Simulation summary

When NiGeTaO6 (space group P42nm, tetragonal) is calculated with r²SCAN+U, the shear elastic modulus is 98.2 GPa, the E-modulus is 255 GPa, the ν is 0.30, the ρ is 7.36 g/cc, the bulk modulus is 204 GPa and the elastic anisotropy index Aᵁ is 0.99.

We ran r2SCAN meta-GGA on Ca6BiO8 (space group Fm-3m) (remark: metallic, and in good metals electrons carry most of the heat) and found that its B/G ratio is 1.56, its vl is 6.57 km/s, its transverse acoustic velocity is 3.86 km/s, its average elastic wave velocity vm is 4.28 km/s, its Debye characteristic temperature is 518 K and its minimum phonon thermal conductivity is 1.3 W m⁻¹ K⁻¹.

We ran r2SCAN meta-GGA on Sr2NiAgP2 (space group P-6m2) and found that its resistivity–mean free path product along the worst axis is 621 ×10⁻¹⁶ Ω m².

We ran r2SCAN meta-GGA on Mn6Si2B (space group P-62m, hexagonal) and found that its bulk modulus K is 133 GPa.

We ran r2SCAN meta-GGA on AgAlSe2O8 (space group C2/m, monoclinic) and found that its electron effective mass is 0.48 mₑ.

Experiment gives NiF2 (P42/mnm) a shear modulus of 45.9 GPa (rutile, 300 K, Hill average from single-crystal elastic constants, ultrasonic pulse), a Poisson's ratio of 0.331 (rutile, 300 K, Hill average from single-crystal elastic constants, ultrasonic pulse), a density of 4.72 g/cm³ (pycnometry in benzene) and a bulk modulus of 120.7 GPa (adiabatic). We ran r²SCAN+U on rutile NiF2 (space group P42/mnm) and found that its shear elastic modulus is 44.0 GPa, its E-modulus is 118 GPa, its ν is 0.34, its ρ is 4.80 g/cc, its bulk modulus is 123 GPa and its elastic anisotropy index Aᵁ is 2.4.

We ran r2SCAN meta-GGA on the Ti-Pd-Au compound TiPd2Au (space group P4/mmm, tetragonal) and found that its formation energy is -0.52 eV per atom.

We ran r²SCAN+rVV10 on lead europium telluride (PbEuTe2) (space group P4/mmm, tetragonal) and found that its mean Bader basin volume V_Bader of Pb is 27.8 Å3, its mean Bader basin volume V_Bader of Eu is 22.1 Å3 and its mean Bader basin volume V_Bader of Te is 44.3 Å3.

We ran r2SCAN meta-GGA on the Pt-Ag-Zn compound Pt2AgZn6 (space group C2/m, monoclinic) and found that its elastic stiffness C44 is 65.7 GPa, its elastic stiffness C55 is 33.2 GPa, its elastic stiffness C66 is 66.9 GPa, its elastic stiffness C15 is 14.2 GPa, its elastic stiffness C25 is -3.8 GPa and its elastic stiffness C35 is -15.7 GPa.

We ran r2SCAN meta-GGA on YAsS (space group I4/mmm, tetragonal) (remark: metallic, and in good metals electrons carry most of the heat) and found that its B/G ratio is 1.53, its vl is 5.76 km/s, its transverse acoustic velocity is 3.40 km/s, its average elastic wave velocity vm is 3.77 km/s, its Debye characteristic temperature is 409 K and its minimum phonon thermal conductivity is 0.93 W m⁻¹ K⁻¹.

When the Hf-Zn-Ga compound HfZnGa6 (space group P4/mmm, tetragonal) is calculated with r2SCAN meta-GGA, the average Bader charge of Hf is 1.31 e, the average Bader charge of Zn is 0.16 e and the average Bader charge of Ga is -0.25 e.

When the 121Sb Mössbauer spectrum of CuIn4SbS8 (space group R3m) is calculated with r2SCAN meta-GGA, the chemical isomer shift of antimony with respect to InSb is -9.14 mm/s, the Sb Mössbauer quadrupole coupling constant e²qQ is 1.38 mm/s, the EFG Vzz (Sb) is -3.15 ×10²¹ V/m² and the asymmetry parameter η of the Sb EFG tensor is 0.00.

We ran r2SCAN meta-GGA on pyrochlore Ir2La2O7 and found that its 5d orbital population per La atom (occupied states) is 1.1, its lanthanum 5d band centre (filled states only, Fermi level at zero) is -4.69 eV, its 4f orbital population per La atom (occupied states) is 0.2, its lanthanum 4f band centre (filled states only, Fermi level at zero) is -3.59 eV, its 5d orbital population per Ir atom (occupied states) is 6.7 and its iridium 5d band centre (filled states only, Fermi level at zero) is -3.25 eV.

When Ag5Se2F2 (space group C2/m) is calculated with r2SCAN meta-GGA, the unscreened intraband plasma energy is 1.66 eV, the minimum unscreened plasma energy over polarizations is 1.24 eV, the ħω of the lowest plasmon is 1.38 eV, the transparency window width above the plasmon energy is 0.01 eV, the solar absorptance αs (opaque) is 74 % and the VLT (10 nm film) is 74 %.

We ran r²SCAN+rVV10 on cesium scandium bromide (Cs2ScBr5) (space group I4mm, tetragonal) and found that its in-plane (ab) electron effective mass is 3.5 mₑ.

When lithium cerium telluride (LiCeTe2) (space group R-3m, rhombohedral) is calculated with HSE06 hybrid DFT, the theoretical Eg is 1.66 eV.

When scandium manganese carbide (ScMnC) (space group C2/m, monoclinic) is calculated with r2SCAN meta-GGA, the 3d orbital population per Sc atom (occupied states) is 1.9, the scandium 3d band centre (filled states only, Fermi level at zero) is -2.51 eV, the 3d orbital population per Mn atom (occupied states) is 5.7, the manganese 3d band centre (filled states only, Fermi level at zero) is -2.68 eV, the 2p orbital population per C atom (occupied states) is 3.5 and the carbon 2p band centre (filled states only, Fermi level at zero) is -3.92 eV.

When rhodium zinc germanide (Rh4Zn3Ge) (space group R-3m, rhombohedral) is calculated with r2SCAN meta-GGA, the intraband plasma frequency is 5.56 eV, the root-mean-square Fermi velocity is 7.55 ×10⁵ m/s, the ρ·λ is 12.6 ×10⁻¹⁶ Ω m², the ωp,min is 5.12 eV, the largest principal value of ωp is 5.77 eV and the ρλ along the most favorable axis is 12.0 ×10⁻¹⁶ Ω m².

We ran r2SCAN meta-GGA on the Y-Mg-Cu compound YMg6Cu6 (space group Immm, orthorhombic) and found that its spectral width of the hyperbolic regime is 0.00 eV and its mean imaginary dielectric constant ε₂ due to interband transitions at wavelengths of 800 to 2500 nm is 53.

We ran r2SCAN meta-GGA on hexagonal LaPO4 and found that its 5d orbital population per La atom (occupied states) is 1.0, its lanthanum 5d band centre (filled states only, valence band top at zero) is -2.94 eV, its 4f orbital population per La atom (occupied states) is 0.2, its lanthanum 4f band centre (filled states only, valence band top at zero) is -1.86 eV, its 3p orbital population per P atom (occupied states) is 1.0 and its phosphorus 3p band centre (filled states only, valence band top at zero) is -4.61 eV.

We ran r2SCAN meta-GGA on francium nickel hydride (Fr2NiH4) (space group P42/mnm, tetragonal) and found that its energy separation between the two highest valence bands is 0.00 eV.

We ran r²SCAN+rVV10 on the Sr-Bi compound SrBi (space group C2/m, monoclinic) and found that its real dielectric function ε1(633 nm) is 13 and its imaginary permittivity ε″ at 633 nm is 10.

When copper nickel titanium sulfide (Cu3NiTi8S16) (space group R3m, rhombohedral) is calculated with r2SCAN meta-GGA, the 3d orbital population per Cu atom (occupied states) is 9.6, the copper 3d band centre (filled states only, Fermi level at zero) is -2.67 eV, the 3d orbital population per Ni atom (occupied states) is 8.8, the nickel 3d band centre (filled states only, Fermi level at zero) is -1.53 eV, the 3d orbital population per Ti atom (occupied states) is 2.7 and the titanium 3d band centre (filled states only, Fermi level at zero) is -3.33 eV.

We ran r2SCAN meta-GGA on the Mg-Rh-Cu-Zn compound MgRhCuZn (space group F-43m, cubic) and found that its unscreened intraband plasma energy is 6.78 eV, its ħω of the lowest plasmon is 13.40 eV, its plasmonic quality factor −ε1/ε2 at 633 nm is 0.73, its solar absorptance αs (opaque) is 32 %, its VLT (10 nm film) is 38 % and its mean imaginary dielectric constant ε₂ due to interband transitions at wavelengths of 800 to 2500 nm is 19.

When CuZn2WO6 (space group P1) is calculated with r2SCAN meta-GGA, the slope of ln(magnetic moment) vs. ln(volume) is 0.37 and the bulk modulus is 75.6 GPa.

We ran r²SCAN+U+rVV10 on potassium calcium nickel chloride (KCaNiCl6) (space group C2, monoclinic) and found that its magnitude of the Ca quadrupole coupling constant is 1.94 MHz, its highest-frequency Ca NQR line is 0.385 MHz, its EFG Vzz (Ni) is -3.21 ×10²¹ V/m², its asymmetry parameter η of the Ni EFG tensor is 0.01, its magnitude of the Ni quadrupole coupling constant is 12.6 MHz and its highest-frequency Ni NQR line is 6.28 MHz.

We ran r2SCAN meta-GGA on the Sr-Pt-Zn compound Sr3PtZn2 (space group Pnma, orthorhombic) and found that its average Bader charge of Sr is 1.25 e, its average Bader charge of Pt is -1.77 e and its average Bader charge of Zn is -0.98 e.

We ran r2SCAN meta-GGA on the Sc-Ir-Ag compound Sc6Ir5Ag (space group Immm, orthorhombic) and found that its spectral width of the hyperbolic regime is 0.00 eV and its mean imaginary dielectric constant ε₂ due to interband transitions at wavelengths of 800 to 2500 nm is 55.

We ran r2SCAN meta-GGA on AgZnF3 (space group R-3) and found that its shortest Zn–F distance is 2.01 Å and its shortest Ag–F distance is 2.39 Å.

When palladium tin telluride (PdSnTe) (space group Pca21, orthorhombic) is calculated with r2SCAN meta-GGA, the unscreened intraband plasma energy is 1.59 eV, the minimum unscreened plasma energy over polarizations is 1.44 eV, the ħω of the lowest plasmon is 15.67 eV, the solar absorptance αs (opaque) is 42 %, the VLT (10 nm film) is 15 % and the spectral width of the hyperbolic regime is 0.00 eV.

We ran r²SCAN+rVV10 on C15H12S8 (space group P21/c, monoclinic) and found that its volume per atom is 12.7 Å^3/atom.

When the Sc-V-Mn compound ScVMn4 (space group R3m, rhombohedral) is calculated with r2SCAN meta-GGA, the resistivity–mean free path product along the worst axis is 17.6 ×10⁻¹⁶ Ω m² and the spin polarization P of the electric current is 66 %.